According to transition-state theory on r2SCAN+rVV10, the reaction [C4H9S]* + SiH2I2 → I* + [C4H9S]SiH2I at a full inhibitor layer of butanethiol (bound by BuSH → C4H9S* + ½ H2; 5.6 per nm²) on pristine (100) surface of TiN (1.78 nm² surface unit cell, gas-phase pressure of 10 Pa) (remark: not checked against measurements; a higher saddle may lie on the way; an unconfirmed saddle; other bonds change too; the reference layer relaxed to a lower form; with estimated vibrations) has an activation energy for reaction out of the adsorbed state from the Arrhenius equation at 400 °C of 1.83 eV, a log10 of the first-order pre-exponential factor for reaction of the adsorbed species in s⁻¹ at 400 °C of 13.4, a lg(k/s⁻¹) for the reaction starting from the adsorbed state, 400 °C of -0.3, a log10 of the reverse rate constant in s⁻¹ at 400 °C of 2.2 and a log10 of the reaction probability at 400 °C of -16.1.
At the transition-state theory on HSE06-D3(BJ)//r2SCAN+rVV10 level, the reaction [C6H5S]* + MoCl5 → Cl* + [C6H5S]MoCl4 at a full inhibitor layer of benzenethiol (bound by PhSH + NH2* → C6H5S* + NH3; 3.4 per nm²) on a-Si3N4 surface bearing 4.3 NH2 groups and 4.3 NH groups per nm² (1.16 nm² surface unit cell, gas-phase pressure of 10 Pa) (remark: not checked against measurements; from a constrained structure, not a true saddle; its edge-sharing tetrahedra may be unusually reactive; one patch of a glass that a learned potential made; the slab has a lower form; with estimated vibrations) shows an activation energy for reaction out of the adsorbed state from the Arrhenius equation at 400 °C of 1.32 eV, a lg(k/s⁻¹) for the reaction starting from the adsorbed state, 400 °C of 0.8, a log10 of the reverse rate constant in s⁻¹ at 400 °C of -1.1 and a log10 of the reaction probability at 400 °C of -12.1.
According to transition-state theory on rev-vdW-DF2//r2SCAN+rVV10, the reaction HfCl4 → HfCl3* + Cl* at a full inhibitor layer of pyridine (bound by pyridine → pyridine*; 2.5 per nm²) on bare Ru(0001) (1.57 nm² cell, gas at 10 Pa) (remark: not checked against measurements; the inhibitors move aside, over an unknown barrier; with estimated vibrations) has an activation energy for reaction out of the adsorbed state from the Arrhenius equation at 250 °C of 0.33 eV, a lg(k/s⁻¹) for the reaction starting from the adsorbed state, 250 °C of 10.0, a log10 of the reverse rate constant in s⁻¹ at 250 °C of 3.3 and a base-10 logarithm of the per-site forward rate in s⁻¹ at 250 °C, assuming no reverse reaction of 4.1.
According to transition-state theory on ωB97M-V//r2SCAN+rVV10, the reaction O-H* + Ti(NMe2)4 → O-Ti(NMe2)3* + HNMe2 (Ti(NMe2)4 = tetrakis(dimethylamido)titanium) at a full inhibitor layer of acetic acid (bound by AcOH + OH* → C2H3O2* + H2O; 3.4 per nm²), less one molecule per cell, on OH-terminated amorphous SiO2 (4.1 OH nm⁻²) (1.45 nm² surface unit cell, gas-phase pressure of 10 Pa) (remark: not checked against measurements; from a constrained structure, not a true saddle; one patch of a glass that a learned potential made; the slab has a lower form; with estimated vibrations) has an activation energy for reaction out of the adsorbed state from the Arrhenius equation at 250 °C of 0.24 eV, a lg(k/s⁻¹) for the reaction starting from the adsorbed state, 250 °C of 7.5, a log10 of the reverse rate constant in s⁻¹ at 250 °C of 2.2 and a log10 of the reaction probability at 250 °C of -3.9.
At the transition-state theory on r2SCAN+rVV10 level, the reaction MoCl5 → MoCl4* + Cl* at a full inhibitor layer of 3-hexyne (bound by hexyne → C6H9* + ½ H2; 3.4 per nm²) on clean (110) surface of tungsten (1.48 nm² surface unit cell, gas-phase pressure of 10 Pa) (remark: not checked against measurements; each molecule is taken to wait as the bound ion; from a constrained structure, not a true saddle; the adsorbed precursor is ionized, so this holds only at about one per cell; the inhibitors move aside, over an unknown barrier; the top may be a constrained point on the way into the layer; with estimated vibrations) shows an activation energy for reaction out of the adsorbed state from the Arrhenius equation at 400 °C of 1.61 eV, a log10 of the first-order pre-exponential factor for reaction of the adsorbed species in s⁻¹ at 400 °C of 12.2, a lg(k/s⁻¹) for the reaction starting from the adsorbed state, 400 °C of 0.2 and a base-10 logarithm of the per-site forward rate in s⁻¹ at 400 °C, assuming no reverse reaction of -2.1.
At the transition-state theory on optB88-vdW//r2SCAN+rVV10 level, the reaction O-H* + MoO2Cl2 → O-MoO2Cl* + HCl at a full inhibitor layer of bis(dimethylamino)dimethylsilane (bound by SiMe2(NMe2)2 + H* → SiC4H12N* + C2H7N; 1.8 per nm²) on OH-terminated amorphous Al2O3 (7.2 OH nm⁻²) (1.11 nm² surface unit cell, gas-phase pressure of 10 Pa) (remark: not checked against measurements; one patch of a glass that a learned potential made; the slab has a lower form; with estimated vibrations) shows an activation energy for reaction out of the adsorbed state from the Arrhenius equation at 400 °C of 1.08 eV, a lg(k/s⁻¹) for the reaction starting from the adsorbed state, 400 °C of 5.1, a log10 of the reverse rate constant in s⁻¹ at 400 °C of 8.5 and a log10 of the reaction probability at 400 °C of -1.9.
At the transition-state theory on optB88-vdW//r2SCAN+rVV10 level, the reaction C4H12NOSi* + H2 → C4H13NOSi + H* at a full inhibitor layer of bis(dimethylamino)dimethylsilane (bound by SiMe2(NMe2)2 + H* → SiC4H12N* + C2H7N; 2.3 per nm²) on hydroxylated monoclinic ZrO2(-111) with 4.5 bridging OH nm⁻² (1.33 nm² surface unit cell, gas-phase pressure of 10 Pa) (remark: r2SCAN+rVV10 missed its lab check on layers' densities and losses; a higher saddle may lie on the way; with estimated vibrations) shows an activation energy for reaction out of the adsorbed state from the Arrhenius equation at 250 °C of 1.73 eV, a lg(k/s⁻¹) for the reaction starting from the adsorbed state, 250 °C of -5.1, a log10 of the reverse rate constant in s⁻¹ at 250 °C of 12.8 and a log10 of the reaction probability at 250 °C of -23.5.
According to transition-state theory on r2SCAN+rVV10, the reaction HfCp(NMe2)3 → C11H22HfN3* + H* (by C-H scission; HfCp(NMe2)3 = (cyclopentadienyl)tris(dimethylamido)hafnium) at a full inhibitor layer of pivalic acid (bound by tBuCOOH → C5H9O2* + ½ H2; 3.4 per nm²) on clean (111) surface of copper (1.48 nm² surface unit cell, gas-phase pressure of 10 Pa) (remark: not checked against measurements; an unconfirmed saddle; the inhibitors move aside, over an unknown barrier; with estimated vibrations) has an activation energy for reaction out of the adsorbed state from the Arrhenius equation at 250 °C of 1.35 eV, a log10 of the first-order pre-exponential factor for reaction of the adsorbed species in s⁻¹ at 250 °C of 12.7, a lg(k/s⁻¹) for the reaction starting from the adsorbed state, 250 °C of -0.3 and a log10 of the reaction probability at 250 °C of -14.5.
According to transition-state theory on r2SCAN+rVV10, the reaction [C6H5N]H* + Hf(NEtMe)4 → [C6H5N]Hf(NEtMe)3* + HNEtMe (Hf(NEtMe)4 = tetrakis(ethylmethylamido)hafnium) at a full inhibitor layer of aniline (bound by aniline + OH* → C6H6N* + H2O; 4.2 per nm²), less one molecule per cell, on OH-terminated amorphous HfO2 (6.7 OH nm⁻²) (1.19 nm² surface unit cell, gas-phase pressure of 10 Pa) (remark: not checked against measurements; crowded by its periodic images; one patch of a glass that a learned potential made; with estimated vibrations) has an activation energy for reaction out of the adsorbed state from the Arrhenius equation at 250 °C of 1.05 eV, a log10 of the first-order pre-exponential factor for reaction of the adsorbed species in s⁻¹ at 250 °C of 12.9 and a lg(k/s⁻¹) for the reaction starting from the adsorbed state, 250 °C of 2.8.
According to transition-state theory on r2SCAN+rVV10, the reaction MoO2Br2 → MoO2Br* + Br* at a full inhibitor layer of acetic acid (bound by AcOH → C2H3O* + O* + ½ H2; 3.9 per nm²), less one molecule per cell, on clean (110) surface of molybdenum (1.54 nm² surface unit cell, gas-phase pressure of 10 Pa) (remark: not checked against measurements; an unconfirmed saddle; with estimated vibrations) has an activation energy for reaction out of the adsorbed state from the Arrhenius equation at 400 °C of 0.65 eV, a log10 of the first-order pre-exponential factor for reaction of the adsorbed species in s⁻¹ at 400 °C of 13.2, a lg(k/s⁻¹) for the reaction starting from the adsorbed state, 400 °C of 8.4, a log10 of the reverse rate constant in s⁻¹ at 400 °C of 7.2 and a base-10 logarithm of the per-site forward rate in s⁻¹ at 400 °C, assuming no reverse reaction of 4.1.
At the transition-state theory on r2SCAN+rVV10 level, the reaction Ru(EtCp)2 → C14H17Ru* + H* (by C-H scission; Ru(EtCp)2 = bis(ethylcyclopentadienyl)ruthenium) at a full inhibitor layer of aniline (bound by aniline → C6H6N* + ½ H2; 2.0 per nm²) on clean (0001) surface of cobalt (1.47 nm² surface unit cell, gas-phase pressure of 10 Pa) (remark: not checked against measurements; the inhibitors move aside, over an unknown barrier; with estimated vibrations) shows an activation energy for reaction out of the adsorbed state from the Arrhenius equation at 250 °C of 1.17 eV, a log10 of the first-order pre-exponential factor for reaction of the adsorbed species in s⁻¹ at 250 °C of 13.1, a lg(k/s⁻¹) for the reaction starting from the adsorbed state, 250 °C of 1.8, a log10 of the reverse rate constant in s⁻¹ at 250 °C of -0.9 and a log10 of the reaction probability at 250 °C of -9.1.
At the transition-state theory on r2SCAN+rVV10 level, the reaction PH3 → PH2* + H* on buckled-dimer p(2×2) phase of the clean (100) face of germanium (1.28 nm² surface unit cell, gas-phase pressure of 10 Pa) (remark: this method missed its lab check on sticking probabilities; a lower path may exist) shows an activation energy for reaction out of the adsorbed state from the Arrhenius equation at 250 °C of 0.51 eV, a log10 of the first-order pre-exponential factor for reaction of the adsorbed species in s⁻¹ at 250 °C of 12.2, a lg(k/s⁻¹) for the reaction starting from the adsorbed state, 250 °C of 7.3, a log10 of the reverse rate constant in s⁻¹ at 250 °C of 3.7 and a base-10 logarithm of the per-site forward rate in s⁻¹ at 250 °C, assuming no reverse reaction of 4.5.
At the transition-state theory on ωB97M-V//r2SCAN+rVV10 level, the reaction O-H* + HfCl4 → O-HfCl3* + HCl at a full inhibitor layer of (dimethylamino)trimethylsilane (bound by SiMe3(NMe2) + H* → SiC3H9* + C2H7N; 3.9 per nm²), less one molecule per cell, on OH-terminated amorphous Ta2O5 (4.7 OH nm⁻²) (1.27 nm² surface unit cell, gas-phase pressure of 10 Pa) (remark: not checked against measurements; one patch of a glass that a learned potential made; the slab has a lower form; with estimated vibrations) shows an activation energy for reaction out of the adsorbed state from the Arrhenius equation at 250 °C of 1.03 eV, a lg(k/s⁻¹) for the reaction starting from the adsorbed state, 250 °C of 3.2, a log10 of the reverse rate constant in s⁻¹ at 250 °C of 11.4 and a log10 of the reaction probability at 250 °C of -5.1.
At the transition-state theory on optB88-vdW//r2SCAN+rVV10 level, the reaction Si-H* + RuCpEt(CO)2 → Si-RuEt(CO)2* + CpH (RuCpEt(CO)2 = dicarbonyl(cyclopentadienyl)(ethyl)ruthenium) on Si(100)-(2×1) with two H per dimer, one on each dimer atom (1.18 nm² surface unit cell, gas-phase pressure of 10 Pa) (remark: r2SCAN+rVV10 missed its lab check on sticking probabilities) shows an activation energy for reaction out of the adsorbed state from the Arrhenius equation at 250 °C of 1.75 eV, a lg(k/s⁻¹) for the reaction starting from the adsorbed state, 250 °C of -3.6, a log10 of the reverse rate constant in s⁻¹ at 250 °C of 6.7 and a log10 of the reaction probability at 250 °C of -15.6.